Simulation summary

According to HSE06, Ag<sub>2</sub>CdZrSe<sub>2</sub>Te<sub>2</sub> (Fmm2, #42) has a calculated band gap of 1.28 eV.